According to optB88-vdW, monoclinic In$_3$Ga$_3$P$_2$As$_4$ in Cm, #8 has a volume of 26 Å3/atom.
At the DFT (r2SCAN) level, tetragonal Ti-Ir-Al compound TiIr$_2$Al in P4/mmm, #123 shows a volume of 14 Å3/atom.
According to SevenNet-l3i5 (machine-learned potential), rhombohedral copper indium aluminum oxide Cu$_3$InAlO$_6$ in R3m, #160 has a volume of 12 Å3/atom.
At the rev-vdW-DF2 level, trigonal Ge$_2$Sc$_2$Te$_5$ in P-3m1, #164 (+1.5% [0001] uniaxial strain) shows a volume of 29 Å3/atom.